First-principles data

When bond scission in SiI2* yielding SiI* + I* on Si-terminated NbSi2(10-12) after adsorption of an additional 15.6 Si atoms nm⁻² (slab cell with a surface area of 1.53 nm²) is calculated with optB88-vdW//rev-vdW-DF2 (remark: the same calculation in rev-vdW-DF2 missed its lab check on clean surfaces' barriers; the layer has a lower arrangement that the search missed; the surface itself rearranges; the layer is metastable), the E_a,app (from the gas-phase reactant) is -2.84 eV. We ran DFT (r2SCAN) on a Si dangling bond (backed by three O) with added O near the interface of SiO2 on Si0.75Ge0.25(001) strained to Si (3.6 Å into the amorphous SiO2 from interface 2) (remark: one site in one model; the site was built around H, so may be tight; a lower structure may be missing; the passivant also bonds to other atoms; not checked against measurements) and found that its final-minus-initial energy of the passivation reaction, exchanging atoms with molecular O2, at E_F = E_v + E_g/2 of Si0.75Ge0.25 is -3.43 eV and its passivation reaction energy (negative if exothermic) from H2O, releasing H2 (Fermi level at mid-gap of Si0.75Ge0.25) is -0.95 eV. We ran r2SCAN+rVV10 on the band of the symmetric C-H stretch of CH3 bonded to C (mixed with the symmetric C-H stretch of CH2 bonded to C and N; 2 modes per cell) at the reacting site after the step O-H* + SiMe3(NEt2) → O-SiMe2(NEt2)* + CH4 on α-cristobalite SiO2(101) with a single-silanol density of 4.9 nm⁻² (1.6 nm² per periodic cell) (remark: such values missed their lab check in r2SCAN+rVV10; the product may have lower forms) and found that its harmonic wavenumber of the lowest mode in the band is 3019 cm⁻¹ and its harmonic wave number of the uppermost mode in the band is 3025 cm⁻¹. When SiH2Br2* ⟶ SiHBr2* + H* on the Si-terminated ZrSi2(021) surface (c < a < b) is calculated with optB88-vdW//rev-vdW-DF2 (remark: not checked against measurements), the energy of reaction with all species adsorbed separately is -1.18 eV. When gaseous TeF2 (name: tellurium difluoride) is calculated with G0W0@ωB97X-D3(BJ)//ωB97X-D3(BJ), the binding energy of occupied level 1, counted from the highest, with levels of like energy grouped is 9.1 eV. We ran transition-state theory on r2SCAN+rVV10 with RPBE's prefactor on a single Si adatom on Ni(100) (remark: this method missed its lab check on barriers; the prefactor is assumed, and may be tenfold off) and found that its exchange frequency per pathway with a surface atom at 25 °C is 0.0024 s⁻¹, its exchange frequency per pathway with a surface atom at 100 °C is 3.1 s⁻¹, its exchange frequency per pathway with a surface atom at 250 °C is 11000 s⁻¹ and its exchange frequency per pathway with a surface atom at 400 °C is 1e+06 s⁻¹. When an O atom (bonded to 1 In and 3 Zn; 2.70 Å from the defect) at an O vacancy (charge +2; the missing O was bonded to 4 Zn; nearest metals Zn at 2.1 Å, Zn at 2.4 Å, Zn at 2.5 Å, Zn at 3.1 Å and Zn at 3.2 Å) in a-In-Zn-O (cation ratio In:Zn = 1:5) is calculated with DFT (r2SCAN) (remark: such values missed their lab check; a learned potential made the glass; includes a lasting rearrangement of the glass), the oxygen-17 quadrupolar coupling C_Q is 3.08 MHz and the quadrupolar asymmetry is 0.34. When a RhAl(001)/PbZr0.5Ti0.5O3(001)/RhAl(001) capacitor (P4mm film, Rh-terminated electrodes) under short-circuit boundary conditions (16 cation planes thick, ending in (Zr,Ti)O2 below and PbO above, ordered alloy, CsCl-type RhAl strained to fit the film, abrupt single-domain model, polarized away from the top interface, planes counted from the interface that the polarization points away from) is calculated with r2SCAN+rVV10 (remark: not checked against measurements; the electrode is strained by up to 5.2%), the layer-resolved density of states at E_F for cation layer 13 is 0.00038 per eV per cation, the layer-resolved density of states at E_F for cation layer 14 is 0.0089 per eV per cation, the layer-resolved density of states at E_F for cation layer 15 is 0.010 per eV per cation and the layer-resolved density of states at E_F for cation layer 16 is 0.16 per eV per cation. We ran DFT (r2SCAN) on substitutional Mg on the Cu site in amorphous Cu50Zr50 (mean of the per-site values) (remark: not checked against measurements; a learned potential made the glass; only 1 site gave a value; sites were chosen for an easy hop of the host's atom) and found that its vacancy binding energy, E_b, with a neighbouring Cu vacancy (positive if attractive) is 0.42 eV. When AlH3(N(CH3)3) adsorbed on Al-terminated θ-CuAl2(001) precovered with 3.3 (Cp) per nm² (1.83 nm² cell) is calculated with r2SCAN+rVV10//rev-vdW-DF2 (remark: the same calculation in rev-vdW-DF2 missed its lab check on clean surfaces; the surface itself rearranges; an adsorbed state may be short-lived; the search may have missed a lower arrangement of the layer), the chemisorption or physisorption energy (negative if bound) is -1.05 eV. When the C_O-H complex near the amorphous Al2O3/bixbyite In2O3(001) interface (within non-crystalline Al2O3, 0.4 Å from interface no. 1) is calculated with TASK (remark: one site in one model; the passivant doesn't stay bonded at the defect; a nearby site is lower; a lower state of another sort isn't counted; includes a wider rearrangement of the stack; an unsure charge correction; its depth differs with its charge; the same calculation in HSE06 missed its lab check), the E_V-referenced ε(+7/+5) of bixbyite In2O3 is 0.65 eV. We ran DFT (r2SCAN) on an O atom (bonded to 2 In, 1 Ga and 1 Zn; to 1 In, 1 Ga and 1 Zn without the defect; 3.04 Å from the defect) at an O vacancy with one H 3.6 Å away (charge -1; as H on metal; the missing O was bonded to 2 In and 1 Zn; the metals nearest to the vacant site are Zn at 1.4 Å, Ga at 1.5 Å, In at 2.4 Å, Zn at 2.9 Å and Zn at 3.5 Å) in amorphous phase of InGaZnO4 (3 K/ps quench) (remark: not checked against measurements; a learned potential made the glass; metals trap two of the electrons, and in HSE06 such forms are almost never as stable as charge +1; without the cell's charged background, about 0.2 eV higher per unit of positive charge; with the core hole its sign may differ) and found that its initial-state O 1s binding energy relative to the average for oxygen in the defect-free film is -0.14 eV and its initial-state O 1s core-level binding energy shift relative to the same atom in the defect-free structure is 0.40 eV. When the gas-phase insertion pathway from RuCl2(CO)3 + SiF2 to Ru(SiClF2)Cl(CO)3 is calculated with r2SCAN-D4//ωB97X-D3(BJ) (remark: the same calculation in ωB97M-V missed its lab check on transition metals' reaction enthalpies), the H(products) − H(reactants) at 298 K is -294.4 kJ mol⁻¹. When the ligand-exchange pathway from GeH2Cl2 + BH3 to GeH3Cl + BH2Cl in the gas phase is calculated with transition-state theory with Eckart tunneling on PW6B95-D3(BJ)//ωB97X-D3(BJ) (remark: not checked against measurements), the decadic logarithm of the reaction rate constant in cm³ per molecule per second at 100 °C in the high-pressure limit is -16.8, the decadic logarithm of the reaction rate constant in cm³ per molecule per second at 200 °C in the high-pressure limit is -16.1, the decadic logarithm of the reaction rate constant in cm³ per molecule per second at 300 °C in the high-pressure limit is -15.5 and the decadic logarithm of the reaction rate constant in cm³ per molecule per second at 400 °C in the high-pressure limit is -15.1. When a surface Hf atom (bonded to 5 O and N, and to F of the adsorbate; 1.1 Å below the adsorbate-free surface's top heavy atom; one of 2 alike) beside reacted hexafluorobutadiene (split into C4F5 (on O) and F (on Hf)) on aminated m-HfO2(001) (3.8 μ-NH2 nm⁻², 3.8 μ-OH nm⁻²) (0.95 nm⁻² coverage) is calculated with r2SCAN ΔSCF on r2SCAN+rVV10 geometries (remark: its lab check passed, but had no case like this; the surface is metastable, as it has a lower form; its calibration, in a metal, may not carry over; other products may be lower; less sure for a transition metal in a compound), the Hf 4f7/2 core-level binding energy (CLBE, from the surface's pre-adsorption vacuum level, aligned to one measured peak) is 20.60 eV. When the reaction H2O(g) → OH* + H* (dissociative adsorption; OH goes to the Ga atom and H to the N atom) at two top atoms that face each other across a trough (bare Ga and bare N) on clean GaN(10-10) surface (in-plane supercell area 1.32 nm²) is calculated with r2SCAN+rVV10, the new O-Ga bond length in the product is 1.83 Å and the new H-N bond length in the product is 1.03 Å. We ran binary-encounter-Bethe (BEB) theory on G0W0 levels//ωB97X-D3(BJ) on gaseous TaO2(OH) (name: hydroxodioxotantalum) (remark: not checked against measurements) and found that its electron-impact total ionization cross section (TICS) at 100 eV is 10.1 Å², its electron-impact total ionization cross section (TICS) at 200 eV is 8.55 Å², its electron-impact total ionization cross section (TICS) at 500 eV is 5.29 Å² and its electron-impact total ionization cross section (TICS) at 1000 eV is 3.27 Å². When a Ga substitutional adjacent to the Li interstitial in diamond-cubic germanium [Fd-3m] (at the measured lattice, charge 0, C3v symmetry, local vibrational mode: the highest of 2, mainly a stretch of Ga-Li) is calculated with DFT (r2SCAN), the mode frequency (harmonic) is 384 cm⁻¹, the vibrational wavenumber in the harmonic approximation using a cell with 64 sites and a single k point is 389 cm⁻¹ and the harmonic mode frequency ω (defect Li as ⁶Li instead of ⁷Li) is 409 cm⁻¹. When Sc-site Al adjacent to Sc-site Zr in bixbyite scandium(III) oxide (global-minimum configuration found for each charge state) is calculated with hybrid DFT (HSE06) (remark: the supercell may bias an open shell's anisotropy; not checked against measurements), the P_min (q = 0), lowest principal value of the elastic dipole tensor P_ij (P > 0 for expansion) is -7.1 eV, the second-largest principal component of the elastic dipole tensor for charge state 0 (positive if the defect expands the lattice) is -5.9 eV and the elastic dipole tensor, max. principal value (q = 0, > 0 for expansion) is -5.0 eV. We ran r2SCAN with HSE06 band edges on Ge-site Ni in α-quartz germanium oxide (remark: less sure for a partly filled d or f shell; the host's gap may be too narrow; this method missed its lab check) and found that its acceptor ionization energy (0/-) is 2.63 eV, its trap depth E_c − E_t (0/-) is 2.86 eV, its trap level E_t − E_v (-/2-) is 5.04 eV and its trap depth E_c − E_t (-/2-) is 0.45 eV. We ran DFT (r2SCAN) on the V_Ta–Br complex in trigonal ditantalum nitride [P-31m] (remark: not checked against measurements; the lowest interstitial has a host atom off its site, which may take a high barrier to reach; in the undisturbed crystal it would dissolve less, bind to vacancies more strongly and perhaps move faster; the small cell strains the interstitial, raising its energy) and found that its log₁₀(N_vac/N_host) for a trapped Br fraction of 0.5 at T = 100 °C is -78.7, its log₁₀(N_vac/N_host) for a trapped Br fraction of 0.5 at T = 400 °C is -43.7 and its log₁₀(N_vac/N_host) for a trapped Br fraction of 0.5 at T = 800 °C is -27.5. We ran LAK on r2SCAN geometries on an O atom (bonded to 3 In and 1 Zn; 2.83 Å from the defect) at interstitial H (charge -1; as H on metal; nearest metals In at 1.8 Å, Zn at 2.7 Å, In at 2.9 Å, In at 3.3 Å and Ga at 3.3 Å) in amorphous phase of In-Ga-Zn-O with 10:1:1 cation stoichiometry (remark: such values missed their lab check; a learned potential made the glass; the structure isn't a minimum in HSE06; usually not the lowest form at this charge) and found that its oxygen-17 quadrupolar coupling C_Q is 3.15 MHz. We ran rev-vdW-DF2 on an ordered monolayer of the alcohol C8H18O (R-OH → RO* + H*, R = octyl, H* on a surface anion) on uncoated wurtzite-phase ZnO (10-10) (2-molecule cell, 3.98 molecules/nm²) (remark: this kind of calculation missed its lab check; such tilts were far too large; protons moved, so the layer isn't quite the equation's product) and found that its average chain tilt angle with respect to the surface normal is 47.5 °. When the reaction O(surface) + Cl2(g) → 2 Cl(surface) + 1/2 O2(g) on Cl-substituted m-WO3(001), initially bare, with 5.5 O per nm² removed and 2 Cl added for each (1.08 nm² slab cell) is calculated with HSE06//r2SCAN+rVV10 (remark: not checked against measurements; a rebuilt layer, which a real surface needn't reach), the cumulative average reaction energy up to this coverage, starting from zero is 0.90 eV.